## LiCo3Ni4Si14 in R3
r²SCAN results
theoretical Eg: 0.0 eV

## InAlO3(10-10) surface in P6_3/mmc, no. 194
r2SCAN+rVV10 results
γ_surf: 1.4 J/m^2

## LiHoMgWN4 in I-4, no. 82
HSE06 results
remark: 4f levels left out
theoretical Eg: 3.8 eV

## TaBeB in I-4m2
r²SCAN results
mass per unit volume: 11.24 g/cm^3
cohesion energy: 6.66 eV per atom
total DOS at the Fermi energy: 0.067 per eV per atom

## NdCrOS2 in C2/m
HSE06 results
remark: 4f levels left out
theoretical Eg: 1.2 eV

## SmMnGa in Pnma
r²SCAN results
remark: 4f moments left out
site magnetic moment (max.): 3.95 μ_B
saturation magnetization: 0.00 T
magnitude of the spin polarisation of the Fermi-level density of states: 0.00 %
min(E_non-FM) − EFM: -66 meV per magnetic atom

## SrLaAlO4 in P21/c
HSE06 results
theoretical Eg: 6.0 eV

## Cu3Au3Ta2Se8 in R3m, no. 160
HSE06 results
remark: with spin-orbit coupling
formation energy with respect to competing phases: 52 meV per atom

## KAu11Ga20 in P4/mmm, no. 123
r2SCAN+rVV10 results
E_form: -0.2 eV per atom

## Pt2OS in P-4m2
r²SCAN results
bulk modulus B: 175 GPa

## RhPdAl2 in Fm-3m, no. 225
PBEsol results
E_form: -0.9 eV per atom

## RhPS in Pca2_1, no. 29
HSE06, on the structure from r2SCAN+rVV10 results
ε∞ (HSE06): 13.44